Calculated properties

At the RPBE on r2SCAN geometries level, a substitutional calcium impurity at the silicon site (Ca(Si)) in orthorhombic TiSi2 (No. 70) (remark: not checked against measurements) shows a defect formation energy of dissolved Ca, chemical potentials fixed by bulk Ca and bulk Si of 3.05 eV.

At the level of a mean-field microkinetic model on rev-vdW-DF2 (worse than guessing on published processes), a thermal Ni(OCH(CH₃)CH₂N(CH₃)₂)2/SiH3Cl ALD process for NiSi on the mixed Ni/Si-terminated (010) face of NiSi, with lattice axes chosen so that b < a < c (doses: 10 Pa for 2 s then 100 Pa for 10 s, with 5 s purges, dmap: 1-dimethylamino-2-propoxide) (remark: this model missed its lab check; growth from the precursor alone may be false; the precursor already loosens a ligand as it lands; the model has no sink for the precursor's carbon, so any that stays limits growth; some by-products' volatility is assumed; saturation is unsure, as dense layers rebuild the surface; by-products leave only because the model's crowding weakens their binding; self-limited growth, off the film's composition, with solid SiO2 favoured; the amount may depend on the film's assumed reach) shows a net per-cycle Ni growth at 100 °C of 25 atoms/nm² and a net per-cycle Si growth at 100 °C of 45 atoms/nm².